HSE06 hybrid DFT gives BiMg2I in P4/mmm, no. 123 a density of states within about 0.2 eV of the Fermi level of 0.215 states/eV per atom and a mean Fermi velocity of 6.391 10⁵ m/s. DFT-LDA gives SnZnAg2S2Te2 in Ama2, no. 40 (remark: doubtful: it includes the strain energy of another functional's geometry) a formation energy of -0.14 eV/atom. r²SCAN+D3(BJ) gives C6H12N2PdS4 in P-1 (-2% biaxial strain in the (100) plane) a hole mass (harmonic mean over directions) of 2.474 m_e, an energy relative to the unstrained cell of 0.547 meV/atom and a mean in-plane stress, positive in tension of -0.388 GPa. GGA-PBEsol predicts that AlIr6Li5 in Immm, no. 71 (remark: without LO-TO splitting) has a highest zone-center phonon of 562 cm-1. r2SCAN meta-GGA gives Gd2Pd6In in P-3m1 an elastic constant C33 of 138.8 GPa, an elastic constant C44 of 11.75 GPa, a largest spin moment on one atom of 7.092 μB, a Poisson's ratio (Hill average) of 0.405, a longitudinal speed of sound in a polycrystal of 3.788 km/s and a transverse speed of sound in a polycrystal of 1.516 km/s. GGA-PBEsol predicts that InCuPd4 in F-43m, no. 216 has a density of states within about 0.2 eV of the Fermi level of 0.611 states/eV per atom. r2SCAN meta-GGA predicts that Al6PdCa in P4/mmm, no. 123 has a formation energy of -0.42 eV/atom. OFR2 predicts that Al7GaSb2As6 in Pm, no. 6 has a hole mass (harmonic mean over directions) of 0.231 m_e. SevenNet-0 (machine-learned potential) gives InPt3 in I4/mmm, no. 139 (uniaxial strain ∥ [110]: +0.8%) (remark: doubtful: it relaxed to a cell whose proportions differ from the given one's by over 8%) an energy relative to the unstrained cell of 0.473 meV/atom and a uniaxial stress, positive in tension of 1.100 GPa. HSE03 gives cubic perovskite SnSrO3 an electron effective mass of 0.23 m_e. GGA-PBEsol gives SnAl2GaRhSc3Ge in Ima2, no. 46 a density of states within about 0.4 eV of the Fermi level of 0.360 states/eV per atom. HSE06 hybrid DFT gives Ti6RuTeSe in P-62m a density of states within about 0.4 eV of the Fermi level of 0.554 states/eV per atom. GGA-PBEsol gives PtCsO6I in P312, no. 149 a lowest optical phonon at the zone centre (negative if imaginary) of 51.11 cm⁻¹, a mean electronic relative permittivity of 4.166 and a long-wavelength refractive index (mean over directions) of 2.041. CAM-B3LYP predicts that C20H13Br2P in P-1, no. 2 has a calculated band gap of 6.60 eV. HSE06 hybrid DFT predicts that LaAcBa2O4I2 in Cm, no. 8 has a density of 5.866 g/cm³, a mean distance to the nearest neighbour of 2.661 Å, a lattice constant a of 12.30 Å, a lattice constant b of 12.25 Å, a lattice constant c of 7.810 Å and a β of the conventional cell of 112.9 °. HSE06 hybrid DFT predicts that Fe4V3TiTa4 in P2/m, no. 10 has a volume of 13.8 Å³/atom.